transition-state theory on PBEsol with r²SCAN+rVV10's prefactor predicts that a single Ir adatom at a B step (with a triangular microfacet), with Cu in every second site of its edge, of Ir(111) (remark: the same calculation in r2SCAN+rVV10 missed its lab check on barriers; the adatom is metastable, as it's lower once it enters or rearranges the surface; the added element's arrangement is assumed; the prefactor is assumed, and may be tenfold off) has a rate constant k(25 °C) per path for descent of the step by the exchange mechanism of 260 s⁻¹, a rate constant k(100 °C) per path for descent of the step by the exchange mechanism of 27000 s⁻¹, a rate constant k(250 °C) per path for descent of the step by the exchange mechanism of 5.1e+06 s⁻¹ and a rate constant k(400 °C) per path for descent of the step by the exchange mechanism of 9.4e+07 s⁻¹.
transition-state theory on rev-vdW-DF2//r²SCAN+rVV10 gives bis(dimethylamino)dimethylsilane adsorbed on amorphous HfO2 with 6.7 OH per nm² (1.19 nm² cell, gas at 10 Pa) (remark: not checked against measurements; one patch of a glass that a learned potential made) a log10 of the equilibrium fractional coverage by the intact molecule at 250 °C, ignoring reactions of -7.7.
HSE06 gives S on Se's site in zinc-blende ZnSe (space group F-43m) an only stable charge state q of 0.00 e.
r2SCAN gives the 13 non-hydroxyl O atoms (those within 4 Å of the defect) at interstitial H (charge -1; as a hydroxyl; nearest metals Ga at 2.4 Å, Ga at 2.7 Å, In at 2.7 Å, Ga at 2.9 Å and Ga at 3.6 Å) in amorphous In-Ga-O with In:Ga = 1:5 (remark: not checked against measurements; a learned potential made the glass; metals trap two of the electrons, and in HSE06 such forms are almost never as stable as charge +1; includes a lasting rearrangement of the glass; without the cell's charged background, about 0.2 eV higher per unit of positive charge) an average initial-state O 1s core-level binding energy shift relative to the same atoms in the defect-free structure of -0.02 eV.
r2SCAN gives a Ga atom (neighbours O at 1.82, 1.82 and 1.83 Å; nearest metal Zn at 2.75 Å; 2.15 Å from the defect) with the most spin in its sphere at an O vacancy (charge +1; the missing O was bonded to 1 In, 1 Ga and 1 Zn; nearest metals Zn at 1.7 Å, Ga at 2.1 Å, In at 2.5 Å, Ga at 3.2 Å and Ga at 3.5 Å) in a-InGaZnO4 (cooling rate 270 K/ps) (remark: not checked against measurements; a learned potential made the glass; this method's Ga and In couplings were 30 to 70% too small in two measured radicals; the isotropic part lacks core polarization; this form is never the stable one in HSE06) a ⁶⁹Ga isotropic HFC constant of 1042 MHz, a principal ⁶⁹Ga hyperfine coupling constant of smallest magnitude of 981 MHz, a principal value of A(⁶⁹Ga) with the second-largest magnitude of 982 MHz and a principal value of A(⁶⁹Ga) with the largest magnitude of 1162 MHz.
RPBE//r²SCAN+rVV10 predicts that the reaction NH3(g) + CH3* → NH2* + CH4(g) (exchange with a surface group; the molecule's H atom bonds to the surface group's C atom, and the rest of the molecule stays on the surface) at a surface Sc atom next to Ga on otherwise H-covered GaN(0001) (H on three top atoms in four, a neighbouring Ga bears H, 1.05 nm² cell) (remark: not checked against measurements) has an E_ads before reaction (negative = bound) of -1.23 eV, a reaction energy with both reactants and products at infinite separation of -2.03 eV, a reaction energy ΔE, separated reactants → adsorbed products (before desorption) of -1.87 eV and a desorption energy of the volatile product of -0.17 eV.
r²SCAN+rVV10 gives wurtzite-type GaN doped with zinc on 2.08% of the cation sites and oxygen on 2.08% of the anion sites (stress-free, one quasi-random Ga47ZnN47O cell) an average Bader charge of Ga of 1.67 e, an average Bader charge of Zn of 1.13 e, an average Bader charge of N of -1.67 e and an average Bader charge of O of -1.34 e.
transition-state theory on RPBE//r²SCAN+rVV10 gives the etch step F2(g) → F (on a further Si) + F (on its neighbour Si and a further Si), with the surface's Si-Si parted (the first reaction of F2 near the Si-Si back bond of (*Si)3SiF) on Si(111) with one F on each top Si atom (1.15 nm² cell) (remark: r2SCAN+rVV10 missed its lab check on barriers; another bond may react more easily) a log10 r (r in s⁻¹ per free site) from the gas phase at 1 Torr, 25 °C of -6.7, a log10 r (r in s⁻¹ per free site) from the gas phase at 1 Torr, 250 °C of -2.4 and a log10 r (r in s⁻¹ per free site) from the gas phase at 1 Torr, 600 °C of 0.0.
LAK on r²SCAN geometries gives an O atom (bonded to 1 In and 3 Zn; 2.97 Å from the defect) at interstitial H (charge +1; as a hydroxyl; nearest metals Zn at 2.3 Å, Zn at 2.4 Å, Zn at 2.4 Å, Zn at 2.6 Å and Zn at 2.6 Å) in amorphous In-Zn oxide (In:Zn = 1:3) (remark: such values missed their lab check; a learned potential made the glass) an oxygen-17 quadrupolar coupling C_Q of 3.22 MHz.
transition-state theory on optB88-vdW//r²SCAN+rVV10 predicts that the reaction Mo(NtBu)2(NMe2)2 → Mo(NtBu)2(NMe2)* + NMe2* (Mo(NtBu)2(NMe2)2 = bis(tert-butylimido)bis(dimethylamido)molybdenum) at a full inhibitor layer of butanal (bound by butanal → C4H7O* + ½ H2; 5.6 per nm²), less one molecule per cell, on bare (100) face of TiN (1.78 nm² cell, gas at 10 Pa) (remark: not checked against measurements; a product has no bond to the surface, and might desorb; an unconfirmed saddle; the product can fall back, so it assumes a further step that takes 1 s; with estimated vibrations) has a log10 of the net turnover frequency in s⁻¹ at 150 °C, neglecting competing reactions of -22.3, a log10 of the net turnover frequency in s⁻¹ at 250 °C, neglecting competing reactions of -20.1 and a log10 of the net turnover frequency in s⁻¹ at 350 °C, neglecting competing reactions of -19.8.
transition-state theory on RPBE//r²SCAN+rVV10 gives the reaction SiH4(g) → SiH3* + H* (dissociative adsorption; SiH3 goes to the C atom and H to the Si atom) at an atom of a step's edge and the lower terrace's nearest (bare C and bare Si) on H-precovered 4H-SiC(0001) surface with bilayer steps, bare only where the reaction needs open sites (2.62 nm² cell) (remark: r2SCAN+rVV10 missed its lab check on barriers) a log10 r (r in s⁻¹ per free site), from the gas phase at 1 Torr and 1100 °C of 1.8, a log10 r (r in s⁻¹ per free site), from the gas phase at 1 Torr and 1350 °C of 2.2 and a log10 r (r in s⁻¹ per free site), from the gas phase at 1 Torr and 1600 °C of 2.5.
r2SCAN predicts that germanium on the silicon site in α-quartz silicon(IV) oxide (charge 0, atom: Si with 4 O at 1.61 to 1.62 Å, 4.9 Å from the defect) has a ground-state Bader charge of Si of 3.26 e and a Bader charge difference Δq of Si (defective minus pristine crystal) of 0.00 e.
optB88-vdW on rev-vdW-DF2 geometries predicts that an ordered monolayer of the phosphonic acid C2H7O3P (R-PO(OH)2 → RPO3H* + ½ H2, R = ethyl) on pristine (0001) facet of Co (remark: not checked against measurements; a small difference, which magnifies errors) has an energy change per molecule added on taking the packing density from 3.17 to 3.81 per nm² (negative if energy is released) of -2.1 eV and an energy change per molecule added on taking the packing density from 3.81 to 4.76 per nm² (negative if energy is released) of -2.3 eV.
r²SCAN+rVV10 gives the reaction Si-F + NH3 → Si-NH2 + HF of one molecule with one Si-F bond in fluorinated silica glass (SiOF) at 7 at.% F (simulated as Si36F8O68) (at one 1.58 Å bond picked as typical, with the attacked Si bonded to F at 1.58, O at 1.61, O at 1.61 and O at 1.61 Å, and the leaving F to 1 Si, with the molecule beside it, before it reacts) (remark: the glass is a bond-switching model) a q_Bader(attacked Si) of 3.28 e, an atoms-in-molecules (AIM) net charge of the leaving fluorine of -0.86 e, a Bader charge of the nitrogen from the molecule of -1.29 e and a net atomic charge of the transferred H from Bader analysis of 0.46 e.
RPBE + dilute-defect thermodynamics with r²SCAN vibrations gives a tantalum-on-aluminum antisite in Al3Ta (tantalum trialuminide) (space group I4/mmm, no. 139) (site of multiplicity 4 and symmetry -4m2, D022 structure) (remark: not checked against measurements) a log10 ceq (per lattice site) at 400 °C, stoichiometric composition of -10.7, a lg cd at thermal equilibrium, 400 °C, +0.2 at.% Al off stoichiometry, cd per lattice site of -18.1 and a lg cd at thermal equilibrium, 400 °C, +0.2 at.% Ta off stoichiometry, cd per lattice site of -5.1.
scalar-relativistic ωB97M-V gives an isolated V⁰–Rh⁰ atom pair (lowest electronic state found, head-on collision, by centre-of-mass energy) (remark: not checked against measurements) an internuclear separation at closest approach for E = 1 eV of 1.567 Å, an internuclear separation at closest approach for E = 3 eV of 1.510 Å, an internuclear separation at closest approach for E = 10 eV of 1.389 Å, an internuclear separation at closest approach for E = 30 eV of 1.226 Å, an internuclear separation at closest approach for E = 100 eV of 1.006 Å and an internuclear separation at closest approach for E = 300 eV of 0.800 Å.